Simulation summary

formula & space group & system & method & remark & E_f [eV] \\
\hline
Sc2RhGeSi & C2/m, monoclinic & neutral missing Sc atom (6-fold site), pure-element reservoirs, 30-atom supercell & r²SCAN+SOC & doubtful: it includes the strain energy of another functional's geometry & 3.2 \\
CsH4AlO2F4 & C2/c, monoclinic & neutral missing F atom (site 1 of 2), pure-element reservoirs, 24-atom supercell & DFT-PBEsol & doubtful: a label or description may not fit the structure that was computed & 6.5 \\
C15 ThOs2 & - & neutral missing Th atom, Os-rich case, periodic cell with 24 atoms & mBEEF & - & 2.6 \\
Zr3Pd4Ge2Si2 & C2/m, monoclinic & neutral missing Zr atom (6-fold site), pure-element reservoirs, 33-atom supercell & MACE-MPA-0 (machine-learned potential) & - & 2.7 \\
Cs3RbBr4 & I4/mmm & neutral Rb interstitial, 32-atom cell, from the pure elements & DFT-r2SCAN & - & 1.8 \\
Pd7AgSe2 & I4/mmm, tetragonal & neutral missing Se atom, pure-element reservoirs, 30-atom supercell & SG4 & doubtful: it includes the strain energy of another functional's geometry & 2.2 \\
Tl3AsSe3 & R3m, rhombohedral & neutral interstitial Se, pure-element reservoirs, 28-atom supercell & DFT-PBEsol & - & 0.5 \\
In5Ga3As3Sb5 & Cm & neutral As vacancy (site 3 of 3), 32-atom cell, from the pure elements & DFT-PBEsol & doubtful & 2.0 \\